Simulation summary

Q: What does rev-vdW-DF2//r²SCAN+rVV10 give for the reaction Y(OCH3)* + F* + CH3OH(g) → Y(OCH3)2* + HF(g) at a top Y atom (originally bonded to 8 F) on YF3(010) (1.66 nm² cell) (remark: not checked against measurements)?
A: The reaction energy of the ligand's uptake is 0.49 eV.

Q: What does ωB97M-V//r²SCAN+rVV10 give for the reaction Sc* + F* + CH3OH(g) → Sc(OCH3)* + HF(g) at a top Sc atom (originally bonded to 6 F) on six-coordinated surface site of ScF$_3$(100) (1.62 nm² cell) (remark: not checked against measurements)?
A: The reaction energy of the ligand's uptake is 0.26 eV.